Task: estimate the HSE06 on r2SCAN geometries result for a Zn atom (bonded to 4 O; 3.40 Å from the defect) at an O vacancy (charge +2; the missing O was bonded to 1 Ga and 2 Zn; nearest metals Zn at 1.9 Å, Ga at 2.4 Å, Zn at 2.4 Å, Ga at 2.7 Å and Zn at 2.8 Å) in a-GaZnO (Ga:Zn = 1:1) (remark: such values missed their lab check; a learned potential made the glass).
Answer: ⁶⁷Zn quadrupolar coupling constant C_Q -19.7 MHz